Q: What does DFT (PBEsol) give for the ilmenite-type magnesium titanate(10-11) surface (4.2 Å slab)?
A: The electron affinity is 1.96 eV.

Q: What does r2SCAN+D3(BJ) give for the MgAs2O6(11-20) surface (P-31m) (9.6 Å slab)?
A: The electron affinity is 5.13 eV.